First-principles data

Crystal; Case; Functional; Remark; Band velocity relative to the undoped band's (corrected for the array's band folding, at the Fermi surface)
GaAlAs2 (P-4m2) with Cd on 12.5% of the Al sites (1.4×10²¹ cm⁻³); ordered alloy, periodic array of neutral dopants, at the undoped r2SCAN lattice, no spin-orbit coupling; TASK on r2SCAN geometries; "not checked against measurements; the mass is rough, as the band is strongly mixed"; 0.95